crystal  space group  method  incompressibility [GPa]  observed
orthorhombic MgDyB4  Cmmm  r2SCAN meta-GGA  163  -
tetragonal ReTa4Si3  I4/mcm  DFT (PBEsol)  245  -
tetragonal Ni2CaSi2  I4/mmm  r2SCAN meta-GGA  114  -
monoclinic PrRbSiSe4  P21  r2SCAN+rVV10  24  -
tetragonal Bi2Ta6O  P-4m2  r2SCAN+rVV10  187  -
orthorhombic WS2  Pnnm  r2SCAN+rVV10  91  WS2 (P63/mmc): bulk modulus = 61 GPa
Hf6O2N  P-31m  r2SCAN meta-GGA  193  -
CaPrSe2  P4/mmm  r2SCAN meta-GGA  65  -
monoclinic AlMnCaF7  P2/m  r2SCAN+U  69  -
Rb2Sn2O3  R-3m  r2SCAN meta-GGA  29  -
tetragonal ZnMg2As2  I41/acd  r2SCAN+rVV10  58  -
hexagonal Ga2Fe9Ge3Te8  P-6m2  r2SCAN meta-GGA  32  -